Relaxed structures from a DFT study of InMe3 adsorbed on 4H-SiC(000-1), with one H on each top C atom

They can include metastable forms and reference structures, such as a clean host or a free molecule. Learned potentials proposed many of the starting structures, and made any amorphous part.

A slab (C51H33InSi48), relaxed in r2SCAN+rVV10 with the first 36 atoms held:
133
Lattice="10.6518 0 0 -5.3259 9.2248 0 0 0 32" pbc="T T F"
H 0 0 5
H 5.326 0 5
H 2.663 1.537 5
H 7.989 1.537 5
H 0 3.075 5
H 5.326 3.075 5
H -2.663 4.612 5
H 2.663 4.612 5
H 0 6.15 5
H 5.326 6.15 5
H -2.663 7.687 5
H 2.663 7.687 5
Si 0 0 6.491
Si 5.326 0 6.491
Si 2.663 1.537 6.491
Si 7.989 1.537 6.491
Si 0 3.075 6.491
Si 5.326 3.075 6.491
Si -2.663 4.612 6.491
Si 2.663 4.612 6.491
Si 0 6.15 6.491
Si 5.326 6.15 6.491
Si -2.663 7.687 6.491
Si 2.663 7.687 6.491
C 3.551 0 7.114
C 8.877 0 7.114
C 0.888 1.537 7.114
C 6.213 1.537 7.114
C -1.775 3.075 7.114
C 3.551 3.075 7.114
C 0.888 4.612 7.114
C 6.213 4.612 7.114
C -1.775 6.15 7.114
C 3.551 6.15 7.114
C -4.438 7.687 7.114
C 0.888 7.687 7.114
Si 3.551 0 9.005
Si 8.877 0 9.005
Si 0.888 1.537 9.005
Si 6.214 1.537 9.005
Si -1.775 3.075 9.005
Si 3.551 3.075 9.005
Si 0.888 4.612 9.005
Si 6.214 4.612 9.005
Si -1.775 6.15 9.005
Si 3.551 6.15 9.005
Si -4.438 7.687 9.005
Si 0.888 7.687 9.005
C 0 0 9.639
C 5.326 0 9.639
C 2.663 1.537 9.639
C 7.989 1.537 9.639
C 0 3.075 9.64
C 5.326 3.075 9.639
C -2.663 4.612 9.64
C 2.663 4.612 9.639
C 0 6.149 9.64
C 5.326 6.15 9.639
C -2.663 7.687 9.639
C 2.663 7.687 9.639
Si 0 0 11.522
Si 5.326 0 11.522
Si 2.663 1.537 11.522
Si 7.989 1.537 11.523
Si 0 3.074 11.523
Si 5.326 3.075 11.522
Si -2.663 4.612 11.523
Si 2.664 4.612 11.523
Si 5.326 6.15 11.522
Si 0.001 6.15 11.523
Si -2.663 7.688 11.523
Si 2.663 7.687 11.522
C 1.775 0 12.152
C -0.887 1.537 12.153
C 4.438 1.537 12.154
C 1.775 3.075 12.153
C 7.101 3.075 12.153
C -0.888 4.612 12.156
C 4.439 4.612 12.152
C -3.55 6.15 12.153
C 1.776 6.15 12.153
C -0.887 7.687 12.153
C 4.438 7.687 12.154
C 1.775 9.224 12.152
Si 1.775 0 14.043
Si 4.438 1.537 14.046
Si 9.762 1.535 14.043
Si 1.779 3.075 14.043
Si 7.1 3.072 14.043
Si -0.888 4.612 14.046
Si 4.439 4.612 14.042
Si 1.779 6.149 14.043
Si -3.551 6.152 14.043
Si -0.89 7.689 14.043
Si 4.438 7.687 14.046
Si 1.775 9.224 14.042
C 0 0 14.641
C 5.326 -0.001 14.641
C 2.663 1.537 14.641
C 7.988 1.535 14.636
C 0.001 3.073 14.641
C 5.326 3.075 14.641
C 2.665 4.612 14.636
C 7.988 4.612 14.641
C 5.326 6.149 14.641
C 0.001 6.151 14.641
C -2.664 7.689 14.637
C 2.663 7.687 14.641
H 0.002 0 15.743
H 5.328 0 15.743
H 2.662 1.535 15.743
H 7.985 1.531 15.736
H 0.015 3.048 15.743
H 5.325 3.076 15.743
H 2.67 4.612 15.736
H 7.96 4.612 15.743
H 5.325 6.148 15.743
H 0.015 6.175 15.743
H -2.666 7.693 15.736
H 2.662 7.689 15.743
H 9.238 1.908 17.726
H 7.7 2.8 17.729
H 1.71 3.709 17.722
H 1.711 5.487 17.73
H -2.946 6.402 17.722
H -1.405 7.288 17.722
In -0.882 4.598 18.078
C 8.682 2.721 18.195
C 1.287 4.596 18.194
C -1.964 6.478 18.191
H 8.537 2.467 19.248
H 1.58 4.591 19.247
H -2.111 6.733 19.243

A slab (C51H33InSi48), relaxed in r2SCAN+rVV10 with the first 36 atoms held:
133
Lattice="10.6518 0 0 -5.3259 9.2248 0 0 0 32" pbc="T T F"
H 0 0 5
H 5.326 0 5
H 2.663 1.537 5
H 7.989 1.537 5
H 0 3.075 5
H 5.326 3.075 5
H -2.663 4.612 5
H 2.663 4.612 5
H 0 6.15 5
H 5.326 6.15 5
H -2.663 7.687 5
H 2.663 7.687 5
Si 0 0 6.491
Si 5.326 0 6.491
Si 2.663 1.537 6.491
Si 7.989 1.537 6.491
Si 0 3.075 6.491
Si 5.326 3.075 6.491
Si -2.663 4.612 6.491
Si 2.663 4.612 6.491
Si 0 6.15 6.491
Si 5.326 6.15 6.491
Si -2.663 7.687 6.491
Si 2.663 7.687 6.491
C 3.551 0 7.114
C 8.877 0 7.114
C 0.888 1.537 7.114
C 6.213 1.537 7.114
C -1.775 3.075 7.114
C 3.551 3.075 7.114
C 0.888 4.612 7.114
C 6.213 4.612 7.114
C -1.775 6.15 7.114
C 3.551 6.15 7.114
C -4.438 7.687 7.114
C 0.888 7.687 7.114
Si 3.551 0 9.005
Si 8.877 0 9.005
Si 0.888 1.537 9.005
Si 6.213 1.538 9.005
Si -1.776 3.075 9.005
Si 3.55 3.075 9.005
Si 0.887 4.612 9.005
Si 6.213 4.612 9.005
Si -1.775 6.15 9.005
Si 3.551 6.15 9.005
Si -4.438 7.687 9.005
Si 0.888 7.687 9.005
C 0 0 9.639
C 5.326 0 9.64
C 2.663 1.538 9.639
C 7.989 1.537 9.64
C 0 3.075 9.639
C 5.326 3.075 9.639
C -2.663 4.613 9.639
C 2.663 4.612 9.639
C 0 6.15 9.639
C 5.326 6.15 9.639
C -2.663 7.687 9.639
C 2.663 7.688 9.64
Si 0 0 11.523
Si 5.325 0 11.523
Si 2.662 1.538 11.522
Si 7.989 1.538 11.523
Si 0 3.075 11.522
Si 5.325 3.076 11.522
Si -2.663 4.613 11.522
Si 2.662 4.613 11.522
Si 0 6.15 11.523
Si 5.326 6.15 11.523
Si -2.664 7.688 11.522
Si 2.663 7.687 11.524
C 1.776 0 12.152
C 7.101 0 12.156
C -0.888 1.538 12.153
C 4.438 1.538 12.152
C 1.775 3.075 12.154
C 7.101 3.075 12.152
C -0.889 4.612 12.152
C 4.437 4.614 12.152
C -3.551 6.15 12.154
C 1.775 6.15 12.153
C -0.888 7.688 12.153
C 4.438 7.688 12.153
Si 1.776 0 14.043
Si 7.101 0 14.046
Si -0.885 1.537 14.044
Si 4.436 1.541 14.043
Si 1.775 3.075 14.046
Si 7.098 3.078 14.042
Si -0.889 4.612 14.042
Si 4.437 4.614 14.042
Si 1.773 6.148 14.044
Si -3.551 6.15 14.046
Si -0.889 7.684 14.043
Si 4.44 7.688 14.044
C 0.001 0 14.638
C 5.324 0.001 14.64
C 2.663 1.538 14.641
C 7.988 1.54 14.641
C -0.001 3.075 14.641
C 5.324 3.077 14.635
C -2.664 4.612 14.641
C 2.662 4.613 14.641
C -0.002 6.148 14.636
C 5.325 6.15 14.641
C -2.663 7.688 14.641
C 2.663 7.686 14.642
H 0.005 0.002 15.738
H 5.29 -0.001 15.742
H 2.662 1.537 15.743
H 8.003 1.564 15.742
H -0.001 3.077 15.743
H 5.322 3.081 15.734
H -2.662 4.612 15.742
H 2.665 4.613 15.743
H -0.005 6.145 15.736
H 5.324 6.148 15.743
H -2.665 7.689 15.743
H 2.674 7.667 15.744
H 9.555 0.99 17.68
H 4.897 1.886 17.738
H 1.151 6.618 17.746
H -0.396 7.492 17.697
H 4.24 8.438 17.718
H 6.429 2.787 17.787
In 6.971 0.092 18.08
C 9.141 0.109 18.172
C 5.87 1.959 18.224
C 0.574 7.429 18.191
H 9.446 0.134 19.221
H 0.403 7.186 19.242
H 5.703 2.183 19.281
